[HSE] Cu6MnTaS8 (P-4m2): calculated energy gap = 1.16 eV
[r2SCAN+U+rVV10] Fr2NiO2 (I4/mmm): calculated energy gap = 2.70 eV
[HSE] thortveitite-type scandium pyrogermanate: calculated energy gap = 6.33 eV
[r²SCAN] NaCoMnSe3 (P21/m): calculated energy gap = 0.07 eV